{"compound": "the reaction CH3* → CH2* + H* on Si-terminated ZrSi2(021) (axes c < a < b)", "method": "harmonic transition-state theory on rev-vdW-DF2", "remark": "this method missed its lab check on barriers", "log10 k_fwd (s⁻¹) at 200 °C": 3.0, "log10 k_fwd (s⁻¹) at 300 °C": 4.7, "log10 k_fwd (s⁻¹) at 400 °C": 5.9, "log₁₀(k_−1/s⁻¹), reverse step, per site with θ = 1 for each reacting adsorbate, T = 300 °C": 6.6}
{"compound": "elementary step CHCHC* → CCHC* + H* on C-covered Rh(111) with 4.0 preadsorbed C atoms per nm²", "system": "1.01 nm² cell", "method": "harmonic transition-state theory on r²SCAN+rVV10//rev-vdW-DF2", "remark": "the same calculation in rev-vdW-DF2 missed its lab check on clean surfaces' barriers; the layer rearranges into a higher form than its reference, and a lower one may exist; the slab's lower magnetic state isn't used", "log10 k_fwd (s⁻¹) at 200 °C": 6.0, "log10 k_fwd (s⁻¹) at 300 °C": 7.2, "log10 k_fwd (s⁻¹) at 400 °C": 8.1, "log₁₀(k_−1/s⁻¹), reverse step, per site with θ = 1 for each reacting adsorbate, T = 300 °C": 8.7}
{"compound": "SiH4* dissociation to SiH3* + H* at the (110) surface of molybdenum", "method": "harmonic transition-state theory on rev-vdW-DF2", "remark": "this method missed its lab check on barriers; it probably has a faster way to split; no saddle was found on the path", "log10 k_fwd (s⁻¹) at 200 °C": 13.0, "log10 k_fwd (s⁻¹) at 300 °C": 13.1, "log10 k_fwd (s⁻¹) at 400 °C": 13.1, "log₁₀(k_−1/s⁻¹), reverse step, per site with θ = 1 for each reacting adsorbate, T = 300 °C": 9.5, "log10 of the reaction probability per gas-surface collision at 300 °C": 0.0}
{"compound": "SiH(CH3)3* dissociation into SiH(CH3)2* and CH3* on Ru(0001)", "method": "harmonic transition-state theory on optB88-vdW//rev-vdW-DF2", "remark": "the same calculation in rev-vdW-DF2 missed its lab check on barriers; it probably has a faster way to split", "log10 k_fwd (s⁻¹) at 200 °C": 0.3, "log10 k_fwd (s⁻¹) at 300 °C": 2.0, "log10 k_fwd (s⁻¹) at 400 °C": 3.2, "log₁₀(k_−1/s⁻¹), reverse step, per site with θ = 1 for each reacting adsorbate, T = 300 °C": -10.4, "log10 of the reaction probability per gas-surface collision at 300 °C": -9.1}
{"compound": "surface reaction Mo(NH2)(CO)(ads) → Mo(NH2)(ads) + CO(ads) on Mo/N-terminated β-Mo2N(001)", "method": "harmonic transition-state theory on r²SCAN+rVV10//rev-vdW-DF2", "remark": "the same calculation in rev-vdW-DF2 missed its lab check on barriers", "log10 k_fwd (s⁻¹) at 200 °C": 6.0, "log10 k_fwd (s⁻¹) at 300 °C": 7.3, "log10 k_fwd (s⁻¹) at 400 °C": 8.2}
{"compound": "the reaction CH2CHCHCH* → CHCHCHCH* + H* on Si-terminated hexagonal MoSi2(10-11)", "method": "harmonic transition-state theory on RPBE//rev-vdW-DF2", "remark": "the barrier may be far too high, as the path may not begin at the reactant's lowest pose", "log10 k_fwd (s⁻¹) at 200 °C": 4.5, "log10 k_fwd (s⁻¹) at 300 °C": 5.9, "log10 k_fwd (s⁻¹) at 400 °C": 7.0, "log₁₀(k_−1/s⁻¹), reverse step, per site with θ = 1 for each reacting adsorbate, T = 300 °C": 5.0}
{"compound": "reaction Ta(CH3NCH2)(N(CH3)2)* → Ta(N(CH3)2)* + CH3NCH2* on Si-terminated TaSi2(10-12)", "method": "harmonic transition-state theory on optB88-vdW//rev-vdW-DF2", "remark": "the same calculation in rev-vdW-DF2 missed its lab check on barriers; the saddle has no imaginary mode on a rigid slab; the barrier may be too low, as DFT didn't follow the whole path", "log10 k_fwd (s⁻¹) at 200 °C": 0.1, "log10 k_fwd (s⁻¹) at 300 °C": 2.4, "log10 k_fwd (s⁻¹) at 400 °C": 4.0, "log₁₀(k_−1/s⁻¹), reverse step, per site with θ = 1 for each reacting adsorbate, T = 300 °C": 3.1}
{"compound": "reaction Ir(MeCp)(cod)* → Ir(cod)* + (MeCp)* on Ir(111) precovered with 0.6 (MeCp) per nm²", "system": "1.61 nm² cell, cod: 1,5-cyclooctadiene", "method": "harmonic transition-state theory on r²SCAN+rVV10//rev-vdW-DF2", "remark": "the same calculation in rev-vdW-DF2 missed its lab check on clean surfaces' barriers; the saddle is mainly another motion than the bond's breaking; may be too fast, as any rise to the separated fragments isn't counted", "log10 k_fwd (s⁻¹) at 200 °C": 3.1, "log10 k_fwd (s⁻¹) at 300 °C": 4.9, "log10 k_fwd (s⁻¹) at 400 °C": 6.2}
{"compound": "the reaction SiFI* → SiF* + I* on Si-terminated C49-TiSi2(021) (axes a < c < b)", "method": "harmonic transition-state theory on optB88-vdW//rev-vdW-DF2", "remark": "the same calculation in rev-vdW-DF2 missed its lab check on barriers; the saddle has no imaginary mode on a rigid slab; the surface itself rearranges; the barrier may be too low, as DFT didn't follow the whole path", "log10 k_fwd (s⁻¹) at 200 °C": 11.4, "log10 k_fwd (s⁻¹) at 300 °C": 11.6, "log10 k_fwd (s⁻¹) at 400 °C": 11.8, "log₁₀(k_−1/s⁻¹), reverse step, per site with θ = 1 for each reacting adsorbate, T = 300 °C": 5.9}
{"compound": "the reaction AlH(CH3)I* → Al(CH3)I* + H* on Al-terminated θ-CuAl2(001)", "method": "harmonic transition-state theory on r²SCAN+rVV10//rev-vdW-DF2", "remark": "the same calculation in rev-vdW-DF2 missed its lab check on barriers", "log10 k_fwd (s⁻¹) at 200 °C": 7.6, "log10 k_fwd (s⁻¹) at 300 °C": 8.6, "log10 k_fwd (s⁻¹) at 400 °C": 9.3, "log₁₀(k_−1/s⁻¹), reverse step, per site with θ = 1 for each reacting adsorbate, T = 300 °C": 11.4, "log10 of the reaction probability per gas-surface collision at 300 °C": 0.0}
{"compound": "dissociation of SiClOCH(CH2N(CH3)2)(CH3)* into dmap* and SiCl* on the Si-terminated NiSi2(111) surface", "system": "dmap: 1-dimethylamino-2-propoxide", "method": "harmonic transition-state theory on optB88-vdW//rev-vdW-DF2", "remark": "the same calculation in rev-vdW-DF2 missed its lab check on barriers", "log10 k_fwd (s⁻¹) at 200 °C": 11.1, "log10 k_fwd (s⁻¹) at 300 °C": 11.4, "log10 k_fwd (s⁻¹) at 400 °C": 11.6, "log₁₀(k_−1/s⁻¹), reverse step, per site with θ = 1 for each reacting adsorbate, T = 300 °C": 8.6}
{"compound": "reaction TiCpCl3* + H* → TiCpCl2* + HCl* on Al-terminated Al3Ti(110)", "method": "harmonic transition-state theory on r²SCAN+rVV10//rev-vdW-DF2", "remark": "the same calculation in rev-vdW-DF2 missed its lab check on barriers; may include the slab's own magnetism; only an estimate, as no saddle converged", "log10 of the forward rate constant in s⁻¹ at 200 °C, per site at unit coverages": 2.6, "log10 of the forward rate constant in s⁻¹ at 300 °C, per site at unit coverages": 4.3, "log10 of the forward rate constant in s⁻¹ at 400 °C, per site at unit coverages": 5.6, "log₁₀(k_−1/s⁻¹), reverse step, per site with θ = 1 for each reacting adsorbate, T = 300 °C": 8.3}
{"compound": "the reaction MoCl5* + Si* → MoCl4* + SiCl* on Si-terminated Mo3Si(110)", "method": "harmonic transition-state theory on RPBE//rev-vdW-DF2", "remark": "a lower path, on which other bonds change too, may exist", "log10 of the forward rate constant in s⁻¹ at 200 °C, per site at unit coverages": 6.0, "log10 of the forward rate constant in s⁻¹ at 300 °C, per site at unit coverages": 7.2, "log10 of the forward rate constant in s⁻¹ at 400 °C, per site at unit coverages": 8.0, "log₁₀(k_−1/s⁻¹), reverse step, per site with θ = 1 for each reacting adsorbate, T = 300 °C": 3.2}
{"compound": "CCCHCO* dissociation to CHCC* + CO* on CoSi2(111)-Si", "method": "harmonic transition-state theory on optB88-vdW//rev-vdW-DF2", "remark": "the same calculation in rev-vdW-DF2 missed its lab check on barriers", "log10 k_fwd (s⁻¹) at 200 °C": 3.1, "log10 k_fwd (s⁻¹) at 300 °C": 5.0, "log10 k_fwd (s⁻¹) at 400 °C": 6.3, "log₁₀(k_−1/s⁻¹), reverse step, per site with θ = 1 for each reacting adsorbate, T = 300 °C": 3.3}
{"compound": "CH3CCH* dissociation to CH2CCH* + H* at the (111) surface of copper", "method": "harmonic transition-state theory on r²SCAN+rVV10//rev-vdW-DF2", "remark": "the same calculation in rev-vdW-DF2 missed its lab check on barriers", "log10 k_fwd (s⁻¹) at 200 °C": -0.2, "log10 k_fwd (s⁻¹) at 300 °C": 2.1, "log10 k_fwd (s⁻¹) at 400 °C": 3.7, "log₁₀(k_−1/s⁻¹), reverse step, per site with θ = 1 for each reacting adsorbate, T = 300 °C": 6.6, "log10 of the reaction probability per gas-surface collision at 300 °C": -0.1}
{"compound": "NbF2* + H* -> NbF* + HF* step on the Si-terminated NbSi2(10-12) slab", "method": "harmonic transition-state theory on rev-vdW-DF2", "remark": "this method missed its lab check on barriers; the surface itself rearranges; the saddle is only one stage's, and another may be higher; DFT didn't follow the whole path; the saddle is mainly another motion than the bond's breaking", "log10 of the forward rate constant in s⁻¹ at 200 °C, per site at unit coverages": -2.2, "log10 of the forward rate constant in s⁻¹ at 300 °C, per site at unit coverages": 0.6, "log10 of the forward rate constant in s⁻¹ at 400 °C, per site at unit coverages": 2.5}
{"compound": "CH2NH* → CH2N* + H* step on the Si-terminated PtSi(011) slab (axes b < a < c)", "method": "harmonic transition-state theory on RPBE//rev-vdW-DF2", "log10 k_fwd (s⁻¹) at 200 °C": 0.2, "log10 k_fwd (s⁻¹) at 300 °C": 2.6, "log10 k_fwd (s⁻¹) at 400 °C": 4.3, "log₁₀(k_−1/s⁻¹), reverse step, per site with θ = 1 for each reacting adsorbate, T = 300 °C": 1.8, "log10 of the reaction probability per gas-surface collision at 300 °C": -2.3}
{"compound": "HCO* → CO* + H* on Al/Ir-terminated IrAl(110)", "method": "harmonic transition-state theory on optB88-vdW//rev-vdW-DF2", "remark": "the same calculation in rev-vdW-DF2 missed its lab check on barriers", "log10 k_fwd (s⁻¹) at 200 °C": 5.2, "log10 k_fwd (s⁻¹) at 300 °C": 6.6, "log10 k_fwd (s⁻¹) at 400 °C": 7.7, "log₁₀(k_−1/s⁻¹), reverse step, per site with θ = 1 for each reacting adsorbate, T = 300 °C": -4.7}